| crystal | case | theory | remark | result |
|---|---|---|---|---|
| bare WC(0001), ending in W | ordered monolayer of the carboxylic acid C5H10O2 (R-COOH → RCOO* + ½ H2, R = butyl) | BEEF-vdW on rev-vdW-DF2 geometries | this kind of calculation missed its lab check; at one density or more, a carboxylate has bent over, and binds through its carbon too | surface density that minimises the energy per adsorbed molecule (3.9, 4.55 and 5.47 compared) 5.47 molecules/nm² |
| Ta(110) (clean surface) | ordered monolayer of the phosphonic acid C11H23O3P (R-PO(OH)2 → RPO3H* + ½ H2, R = undec-10-enyl) | BEEF-vdW on rev-vdW-DF2 geometries | this kind of calculation missed its lab check | surface density that minimises the energy per adsorbed molecule (3.72, 4.35 and 5.21 compared) 4.35 molecules/nm² |
| clean alpha-Al₂O₃ (11̄02) | ordered monolayer of the alcohol C4H10O (R-OH → RO* + H*, R = butyl, H* on a surface anion) | optB88-vdW on rev-vdW-DF2 geometries | this kind of calculation missed its lab check; at one density or more, protons moved, so the layer isn't quite the equation's product | grafting density that minimizes the energy per molecule (candidates 2.74 and 4.11) 2.74 molecules/nm² |
| Ru(101̄0) (clean surface) | ordered monolayer of the amine C12H27N (R-NH2 → RNH2*, R = dodecyl) | r²SCAN+rVV10 on rev-vdW-DF2 geometries | this kind of calculation missed its lab check | grafting density that minimizes the energy per molecule (candidates 3.49 and 4.36) 3.49 molecules/nm² |
| Rh(111) (clean surface) | ordered monolayer of the phosphonic acid C8H19O3P (R-PO(OH)2 → RPO3H* + ½ H2, R = octyl) | BEEF-vdW on rev-vdW-DF2 geometries | this kind of calculation missed its lab check | surface density that minimises the energy per adsorbed molecule (3.22, 4.02 and 4.6 compared) 3.22 molecules/nm² |
| Ag(111) (clean surface) | ordered monolayer of the carboxylic acid C13H23F3O2 (R-COOH → RCOO* + ½ H2, R = 12,12,12-trifluorododecyl) | optB88-vdW on rev-vdW-DF2 geometries | this kind of calculation missed its lab check | surface density that minimises the energy per adsorbed molecule (3.47, 3.97 and 4.63 compared) 3.97 molecules/nm² |
| Ni(111) (clean surface) | ordered monolayer of the phosphonic acid C8H19O3P (R-PO(OH)2 → RPO3H* + ½ H2, R = octyl) | BEEF-vdW on rev-vdW-DF2 geometries | this kind of calculation missed its lab check | surface density that minimises the energy per adsorbed molecule (3.21, 3.85 and 4.81 compared) 4.81 molecules/nm² |
| Au(111) (clean surface) | ordered monolayer of the alkyne C14H26 (R-C≡CH → RCC* + ½ H2, R = dodecyl) | r²SCAN+rVV10 on rev-vdW-DF2 geometries | this kind of calculation missed its lab check; without the herringbone reconstruction | surface density that minimises the energy per adsorbed molecule (3.92, 4.58 and 5.49 compared) 3.92 molecules/nm² |
| adsorbate-free RuAl(110) | ordered monolayer of the carboxylic acid C7H5F9O2 (R-COOH → RCOO* + ½ H2, R = 1H,1H,2H,2H-perfluorohexyl) | rev-vdW-DF2 | this kind of calculation missed its lab check; r2SCAN+rVV10's magnetism here may be an artefact | surface density that minimises the energy per adsorbed molecule (2.28, 2.66 and 3.19 compared) 3.19 molecules/nm² |
| Cu(110) (clean surface) | ordered monolayer of the amine C4H11N (R-NH2 → RNH2*, R = butyl) | optB88-vdW on rev-vdW-DF2 geometries | this kind of calculation missed its lab check | surface density that minimises the energy per adsorbed molecule (3.72, 4.46 and 5.58 compared) 3.72 molecules/nm² |
| bare tetragonal SrTiO3(001), TiO2-ended | ordered monolayer of the thiol C18H38S (R-SH → RS* + H*, R = octadecyl, H* on a surface anion) | optB88-vdW on rev-vdW-DF2 geometries | this kind of calculation missed its lab check; at one density or more, protons moved, so the layer isn't quite the equation's product | grafting density that minimizes the energy per molecule (candidates 3.3 and 4.95) 4.95 molecules/nm² |
| Ir(111) (clean surface) | ordered monolayer of the carboxylic acid C7H6O2 (R-COOH → RCOO* + ½ H2, R = phenyl) | r²SCAN+rVV10 on rev-vdW-DF2 geometries | this kind of calculation missed its lab check | surface density that minimises the energy per adsorbed molecule (3.93, 4.49 and 5.24 compared) 3.93 molecules/nm² |
| Ti(0001) (clean surface) | ordered monolayer of the carboxylic acid C11H5F17O2 (R-COOH → RCOO* + ½ H2, R = 1H,1H,2H,2H-perfluorodecyl) | BEEF-vdW on rev-vdW-DF2 geometries | this kind of calculation missed its lab check; r2SCAN+rVV10's magnetism here may be an artefact; at one density or more, a carboxylate has bent over, and binds through its carbon too; at one density or more, without spin, though the layer may be magnetic | surface density that minimises the energy per adsorbed molecule (2.25, 2.69 and 3.37 compared) 3.37 molecules/nm² |
| adsorbate-free RuO₂(110) | ordered monolayer of the carboxylic acid C7H6O2 (R-COOH → RCOO* + H*, R = phenyl, H* on a surface anion) | BEEF-vdW on rev-vdW-DF2 geometries | this kind of calculation missed its lab check; r2SCAN+rVV10's magnetism here may be an artefact; at one density or more, not every molecule is bonded to the surface; at one density or more, protons moved, so the layer isn't quite the equation's product; at one density or more, without spin, though the layer may be magnetic | surface density that minimises the energy per adsorbed molecule (2.55, 3.4 and 5.1 compared) 2.55 molecules/nm² |
| bare NiAl(110) | ordered monolayer of the carboxylic acid C12H22O2 (R-COOH → RCOO* + ½ H2, R = undec-10-enyl) | r²SCAN+rVV10 on rev-vdW-DF2 geometries | this kind of calculation missed its lab check | grafting density that minimizes the energy per molecule (candidates 3.46 and 4.33) 4.33 molecules/nm² |
| bare w-ZnO(101̄0) | ordered monolayer of the carboxylic acid C12H22O2 (R-COOH → RCOO* + H*, R = undec-10-enyl, H* on a surface anion) | rev-vdW-DF2 | this kind of calculation missed its lab check | surface density that minimises the energy per adsorbed molecule (2.98, 3.98 and 4.47 compared) 2.98 molecules/nm² |
| bare monoclinic ZrO2(-111) | ordered monolayer of the thiol C11H24OS (R-SH → RS* + H*, R = 11-hydroxyundecyl, H* on a surface anion) | optB88-vdW on rev-vdW-DF2 geometries | this kind of calculation missed its lab check; at one density or more, protons moved, so the layer isn't quite the equation's product | grafting density that minimizes the energy per molecule (candidates 2.25 and 4.51) 2.25 molecules/nm² |
| clean hexagonal La₂O₃(0001) slab | ordered monolayer of the carboxylic acid C19H38O2 (R-COOH → RCOO* + H*, R = octadecyl, H* on a surface anion) | r²SCAN+rVV10 on rev-vdW-DF2 geometries | this kind of calculation missed its lab check; at one density or more, includes a rearrangement of the surface | surface density that minimises the energy per adsorbed molecule (2.99, 3.74 and 4.99 compared) 3.74 molecules/nm² |
| bare Pd(111) | ordered monolayer of the amine C6H7N (R-NH2 → RNH2*, R = phenyl) | rev-vdW-DF2 | this kind of calculation missed its lab check; r2SCAN+rVV10's magnetism here may be an artefact; at one density or more, not every molecule is bonded to the surface; at one density or more, without spin, though the layer may be magnetic | surface density that minimises the energy per adsorbed molecule (3.81, 4.36 and 5.09 compared) 3.81 molecules/nm² |
| bare W₂N(001) crystallizing in the tetragonal β-Mo₂N type | ordered monolayer of the carboxylic acid C9H18O2 (R-COOH → RCOO* + ½ H2, R = octyl) | optB88-vdW on rev-vdW-DF2 geometries | this kind of calculation missed its lab check | grafting density that minimizes the energy per molecule (candidates 3.64 and 5.46) 5.46 molecules/nm² |
| adsorbate-free TiC(100) | ordered monolayer of the thiol C6H6S (R-SH → RS* + ½ H2, R = phenyl) | rev-vdW-DF2 | this kind of calculation missed its lab check | surface density that minimises the energy per adsorbed molecule (3.06, 3.57 and 4.29 compared) 3.06 molecules/nm² |
| α-quartz SiO2(10-10) with 7.6 vicinal silanols per nm² | ordered monolayer of the silanetriol C10H7F17O3Si (O-H* + R-Si(OH)3 → O-Si(OH)2R* + H2O, R = 1H,1H,2H,2H-perfluorodecyl) | rev-vdW-DF2 | this kind of calculation missed its lab check; the silanes aren't cross-linked | grafting density that minimizes the energy per molecule (candidates 2.55 and 3.82) 3.82 molecules/nm² |
| adsorbate-free GaN(101̄0) | ordered monolayer of the thiol C6HF5S (R-SH → RS* + H*, R = pentafluorophenyl, H* on a surface anion) | BEEF-vdW on rev-vdW-DF2 geometries | this kind of calculation missed its lab check | surface density that minimises the energy per adsorbed molecule (2.43, 3.04 and 4.06 compared) 2.43 molecules/nm² |
| bare θ-TaN(0001), ending in Ta | ordered monolayer of the phosphonic acid C10H6F17O3P (R-PO(OH)2 → RPO3H* + ½ H2, R = 1H,1H,2H,2H-perfluorodecyl) | r²SCAN+rVV10 on rev-vdW-DF2 geometries | this kind of calculation missed its lab check; at one density or more, a head's P has sunk onto the metal, so it's no plain phosphonate; at one density or more, a packing that reacted further is lower, so the layer may not last; at one density or more, a proton has passed between the heads, so the equation gives their average form | surface density that minimises the energy per adsorbed molecule (2.69, 3.36 and 3.84 compared) 3.84 molecules/nm² |